First-principles data

beta-silicon carbide, Li_Si, charge -1, 2 unpaired electrons, no free-carrier scattering, 1e20 defects/cm³ by PBEsol (partly with r2SCAN force constants) + T-matrix and Boltzmann transport (remark: the same calculation in r2SCAN missed its lab check on dopants that give free carriers; leaves out scattering by the defect's spin or reorientation; may not be converged in the phonon mesh; rough, as its electronic state depends on the k-points; sensitive to a small gap between the defect's levels) -> lattice thermal conductivity κL at 300 K in the mass-only approximation for defect scattering 389 W/(m K)